With r2SCAN, we obtain for β-phase Ga2O3 (C2/m) at a doping level of 1.6×10²¹ cm⁻³ (Ta substituting for 4.17% of the Ga atoms) (periodic supercell, dopant charge state q = 0, site next to 6 O, undoped r2SCAN cell parameters, site point group m, SOC not included) (remark: not checked against measurements) a centroid of the lowest majority-spin Ta d-derived conduction-band level above the VBM of 3.47 eV, a lowest majority-spin conduction-band Ta d level, bottom relative to E_VBM of 3.23 eV, a top of the lowest Ta d level in the majority-spin channel of the conduction band above the valence band maximum of 3.55 eV, an occupancy of the lowest majority-spin Ta d level in the conduction band of 100 % and a fraction on Ta of the lowest Ta d level in the majority-spin conduction band of 74 %.